PBE0@PBE gives InB2N3 (Amm2) a calculated band gap of 2.17 eV.
HSE06@PBE predicts that Cd5MgS6 (P3m1) has a calculated band gap of 2.33 eV.
HSEsol gives a 2D slab of Ge2PBr (both in-plane lattice constants changed by -1%) a calculated band gap of 1.50 eV.
DFT-LDA predicts that Al6CuIr (P-6m2) (at 2.5 GPa) has a calculated band gap of 0.00 eV.
DFT (PBE) predicts that Ge3C (P-6m2) has a calculated band gap of 0.00 eV.
PBE+U predicts that R-Nb2O5 has a calculated band gap of 2.06 eV. In the lab, Nb2O5 (phase not stated) shows a band gap of 3.4 eV (approximate).
DFT (PBEsol) predicts that ReTa (P4/nmm) has a calculated band gap of 0.00 eV.
DFT (r2SCAN) gives SnIn3Cu2Au2 (Pmm2) (under biaxial strain of +1% in the (001) plane, other dimensions fixed) a calculated band gap of 0.00 eV.